Within GGA-PBEsol, Hf2V2CN3 (space group C2/m) is found to have a ΔE_f of -1.27 eV/atom.
A nanosheet of WMoS₄ (tungsten molybdenum sulfide) (space group Cm) (layer count 2) was studied in PBE+D3(BJ), where its hole effective mass m_h* harmonically averaged over directions equals 0.926 m_e.
LaBr₂Cl (space group Pm) was studied in GGA-PBEsol, where its theoretical largest energy gap near the Fermi level equals 3.276 eV and its theoretical highest occupied to lowest unoccupied eigenvalue gap equals 3.276 eV.
Within GGA-PBEsol, Hf₃As₂S₃(101̄0) surface (space group P6̄2m) (film thickness 6.2 Å) is found to have an IP of 3.67 eV.
Within GGA-PBEsol, face-centered cubic titanium(110) surface (film thickness 18.6 Å) is found to have a work function of 3.39 eV. Measurements on Ti (P63/mmc) find a work function of 4.14 eV (mean of literature values, contact potential).
Within rVV10, a nanosheet of beta-magnesium dichloride (space group P3̄m1) (layer count 2) is found to have an electron affinity of 2.68 eV.
Within HSE, a nanosheet of GeSb₂SeTe₃ (space group R3m) (1L) (remark: doubtful) is found to have an electron affinity of 4.23 eV.
Within PET-OMat-S (machine-learned potential), Ga3AsSb2 (space group I-4m2) is found to have an average volume per atom of 27.9 Å³/atom.
The point defect Hf_Ta in Li₂TaNbO₆ (lithium tantalum niobium oxide) (space group R3) (substitution level 1/4) was studied in GGA-PBE, where its net spin magnetic moment per cell equals 0.999 Bohr magnetons and its max. atomic spin moment m_s equals 0.108 Bohr magnetons.
Within WC, C54 titanium disilicide(001) surface (film thickness 6.4 Å) (remark: doubtful: it includes the strain energy of another functional's geometry) is found to have a surface energy per unit area of 2.13 J/m2.
Within GGA-PBE, CdHg5Se6 (space group Pm) is found to have a theoretical band gap of 0.00 eV.
Within r²SCAN, marcasite iron ditelluride(010) surface (film thickness 18.5 Å) (remark: doubtful) is found to have a theoretical band gap of 0.00 eV. Measurements on bulk FeTe2 (Pnnm) find a band gap of 0.92 eV (thermal gap).